DFT results

r²SCAN, from the Fermi surface predicts that TaZr3C4 (Cmmm) has a mean plasma frequency of 5.22 eV.